First-principles data

Formula, Space group, System, Functional, Remark, Work function [eV]
hafnium copper germanide (Hf2CuGe), "P21/m, monoclinic", "(0 1 0) face, 3.7 Å thick film", HSE06, -, 3.43
Y2ScAg, P4/mmm, "(110) surface, 7.4 Å film", HSE06, -, 2.95
La2AuCu intermetallic, -, "(110) thin film, slab thickness of about 8 Å, indexed in the ordered cell, Au atoms nearest the surface replaced with Ag", PBEsol, -, 3.04
europium chromium oxide (EuCrO3), -, "(001) thin film, ≈8 Å thick, O → S substitution at the outermost O sites", r²SCAN, -, 6.15
AuCuNi3Sn2, Cm, "(010) surface, 7.8 Å film", PBEsol, -, 4.66
titanium vanadium carbide (TiVC), "I-4m2, tetragonal", "(1 0 0) face, 8.2 Å thick film", r²SCAN, -, 3.73
Rh3In4 intermetallic, "R-3m, rhombohedral", "(0001) face, 21.7 Å thick film", r2SCAN+SOC, -, 4.40
BaCu2Al intermetallic, -, "(11-20) thin film, slab thickness of about 13 Å, indexed in the ordered cell, Ba atoms nearest the surface replaced with La", PBEsol, -, 3.91
Sc3Au2CuZn3 intermetallic, "P-62m, hexagonal", "(10-10) face, 6.1 Å thick film", PBEsol, -, 3.56
lanthanum palladium germanide (LaPdGe2), -, "(001) thin film, approximately 9 Å thick", PBEsol, -, 3.88
Zr2Ta2MoC5, Imm2, "(010) surface, 9.0 Å film", HISS, -, 3.40
scandium nitride (Sc6N5), "C2/m, monoclinic", "(1 1 0) face, 13.6 Å thick film", HSE06, -, 3.18
CaLa3Pt2 intermetallic, "Pmc21, orthorhombic", "(1 1 0) face, 4.3 Å thick film", r²SCAN, -, 2.69
CoPt3, -, "(111) film, about 11 Å thick, with Zn for the outermost Co", HSE06, doubtful, 5.13
Ru2NiAl3, P4/mmm, "(110) surface, 6.3 Å film", PBEsol, -, 4.87
indium palladium antimonide (InPd4Sb3), "Imm2, orthorhombic", "(0 1 0) face, 11.2 Å thick film", rMS-RPBEl, -, 4.77
Au2In2SnBi intermetallic, "R3m, rhombohedral", "(11-20) face, 9.3 Å thick film", r2SCAN+SOC, -, 4.28
Ca2Mg4Zn intermetallic, "R-3m, rhombohedral", "(0001) face, 22.2 Å thick film", HSEsol, -, 3.87
SrPd2Ga intermetallic, "P63/mmc, hexagonal", "(10-10) face, 3.8 Å thick film", SOGGA, -, 2.93
ZnTi2N MAX phase, -, "(10-10) face, 12.9 Å thick film", r²SCAN, -, 3.95
hafnium cobalt silicide (HfCoSi), "Pnma, orthorhombic", "(0 0 1) face, 14.0 Å thick film", r²SCAN, -, 3.60
SrMg2PtIn intermetallic, "I4mm, tetragonal", "(1 0 0) face, 10.9 Å thick film", r²SCAN, -, 3.24
Pd6CuAl2 intermetallic, "Fmmm, orthorhombic", "(0 0 1) face, 18.2 Å thick film", r2SCAN+D3(BJ), -, 4.81
Ti2PdNi2 intermetallic, "P4/mbm, tetragonal", "(1 0 0) face, 6.7 Å thick film", PBEsol, -, 3.97